First-principles data

1. HfN on 2.2 nm HfO2 and 0.5 nm SiO2, oxygen plane with 1 C and 2 N, second plane with 2 O: our DFT code (PBE) threshold voltage V<sub>th</sub> -0.0566 V, log10 of the gate leakage current density -2.91 A/cm², channel carrier density n<sub>s</sub> 13.5 10¹²/cm², effective work function (EWF) 4.14 eV, work of separation 6.25 J m⁻²
2. Os<sub>2</sub>BaP<sub>2</sub> in I4/mmm, no. 139: DFT-r2SCAN volume per atom 20.2 Å³/atom
3. Se in Al36Ga7In5N48: HSE (32% exact exchange) with Kumagai-Oba charge correction (+1/−1) charge transition level (CTL) depth 0.181 eV, defect photoionization energy 1.18 eV
4. Co<sub>2</sub>CsSb<sub>2</sub> (001) surface in I4/mmm, no. 139, NM calculation: r²SCAN+rVV10 γ<sub>surf</sub> 0.43 J m⁻²
5. InCu<sub>2</sub>Tm<sub>2</sub> in P4/mbm, no. 127: DFT-r2SCAN (remark: 4f moments left out) net magnetic moment μ 0.00 Bohr magnetons per atom
6. Cs<sub>2</sub>LiInF<sub>6</sub>:Cr3+ (4 GPa): VASP and PySCF (embedded CASSCF) ⁴A_2g → ²E_g excitation energy 2.441 eV, E<sub>Stokes</sub>(⁴T_2) 0.361 eV, photon energy of the emitted light 1.418 eV
7. Pd3Te2 in R32: DFT-r2SCAN volume per atom 21.5 Å³/atom
8. VP (210) surface in Fm-3m, no. 225: r²SCAN+rVV10 (remark: perhaps lowered by a distortion) γ<sub>surf</sub> 1.17 J m⁻²